{"formula": "SrCaSi (001)/TaON (100) interface", "xc": "r2SCAN+rVV10 with HSE06 band edges", "valence offset (film less substrate) [eV]": 2.02, "conduction offset (film less substrate) [eV]": -0.213}
{"formula": "PbBiVO5", "sg": "P-1", "xc": "HSE", "calculated least direct gap [eV]": 4.06, "calculated band gap with spin-orbit coupling [eV]": 3.82}
{"formula": "Ga2AsP (100) [zincblende (110)] grown on ZnV2O6 (001)", "xc": "r2SCAN+rVV10", "work of separation [J/m²]": 0.692, "shortest distance across [Å]": 1.93, "interface dipole [eV]": -0.0110}
{"formula": "Cu (111) grown on CaBr2 (010)", "xc": "r2SCAN+rVV10", "shortest distance across [Å]": 2.58, "interface dipole [eV]": -0.0387}
{"formula": "P-3m1 Sb2Te(0001) on F-43m ZnTe(111)B", "xc": "r2SCAN+rVV10", "shortest distance across [Å]": 3.78, "interface dipole [eV]": -0.0428}
{"formula": "Y2MoO6 (010) grown on rhombohedral MoS2 (0001)", "xc": "r2SCAN+rVV10", "work of separation [J/m²]": 0.335, "shortest distance across [Å]": 2.93, "interface dipole [eV]": 0.0702}
{"formula": "cubic TaN (100) grown on Ca (100)", "xc": "r2SCAN+rVV10", "work of separation [J/m²]": 1.39, "shortest distance across [Å]": 2.38, "contact potential [eV]": 0.249}
{"formula": "1T'-MoTe2 (001) grown on NaHoS2 (0001)", "xc": "r2SCAN+rVV10", "remark": "this method failed a lab check: work of separation", "work of separation [J/m²]": 0.294}
{"formula": "Ba1 Mg5 Sb4", "sg": "P-3m1, no. 164", "xc": "r²SCAN", "energy given off on taking up solid Mg [eV per Mg atom]": 0.00, "mass that the first step takes up as Mg [%]": 0.0}
{"formula": "TaAs2 (100) grown on hexagonal MoS2 (0001)", "xc": "r2SCAN+rVV10", "remark": "this method failed a lab check: work of separation", "work of separation [J/m²]": 0.349}
{"formula": "TbMg (111) grown on Ti3SiC2 (0001)", "xc": "r2SCAN+rVV10", "shortest distance across [Å]": 2.72, "contact potential [eV]": -2.33}
{"formula": "Pm-3m MgPd(110) on P21/c As2Se3(010)", "xc": "r2SCAN+rVV10", "shortest distance across [Å]": 2.48, "interface dipole [eV]": -0.671}
{"formula": "Rh3Mg in contact with a-HfO2", "xc": "r²SCAN", "remark": "a learned potential made the glass; this method failed a lab check: effective work function on HfO₂", "effective work function [eV]": 4.08}
{"formula": "Ta(110) on CaO(001) (rock salt structure)", "xc": "r2SCAN+rVV10", "spacing [Å]": 2.50}
{"formula": "δ-NbN (100)/Cu3VSe4 (110) Schottky contact", "xc": "r2SCAN+rVV10 with HSE06 band edges", "remark": "this method failed a lab check: a barrier's change between two metals on one substrate", "electron barrier [eV]": 0.573, "hole barrier [eV]": 1.12}
{"formula": "La4O4Se3 (100)/Gd3BiO3 (001) interface", "xc": "r2SCAN+rVV10 with HSE06 band edges", "remark": "4f levels left out", "valence offset (film less substrate) [eV]": -1.85, "conduction offset (film less substrate) [eV]": -0.240}
{"formula": "MgF2 (110)/4H SiC (10-10) interface", "xc": "r2SCAN+rVV10 with HSE06 band edges", "valence offset (film less substrate) [eV]": -5.57, "conduction offset (film less substrate) [eV]": 0.917}
{"formula": "Pt (100)/Na4OI2 (001) Schottky contact, fit 2", "xc": "r2SCAN+rVV10 with HSE06 band edges", "remark": "this method failed a lab check: a barrier's change between two metals on one substrate", "electron barrier [eV]": 1.64, "hole barrier [eV]": 2.09}
{"formula": "Al (110) grown on MnPt (110), fit 3", "xc": "r2SCAN+rVV10", "work of separation [J/m²]": 3.16, "shortest distance across [Å]": 2.39, "contact potential [eV]": -0.471}
{"formula": "2D heterostructure BiITe/WSSe", "xc": "r2SCAN+rVV10 with HSE06 band edges", "electron barrier from the lower sheet into the upper [eV]": -1.29}
{"formula": "Pa-3 PtAs2(100) on Fm-3m LiF(100)", "xc": "r2SCAN+rVV10 with HSE06 band edges", "valence offset (film less substrate) [eV]": 4.01}
{"formula": "In0.25Al0.75As0.5P0.5/InAlP (In content 12.5%) interface on a (001) GaAs substrate", "xc": "HSE06 + SOC", "electron barrier from the first layer into the second [eV]": -0.316, "hole barrier from the first layer into the second [eV]": 0.227, "calculated first layer's gap [eV]": 2.04, "calculated second layer's gap [eV]": 1.95}
{"formula": "Y2SiO5 (10-1)/InGaO3 (10-10) interface", "xc": "r2SCAN+rVV10 with HSE06 band edges", "valence offset (film less substrate) [eV]": 0.0219, "conduction offset (film less substrate) [eV]": 3.29}
{"formula": "Ibam Ba2ZnSb2(110) on P-6m2 InSe(0001)", "xc": "r2SCAN+rVV10", "work of separation [J/m²]": 0.341, "shortest distance across [Å]": 3.30, "interface dipole [eV]": -1.68}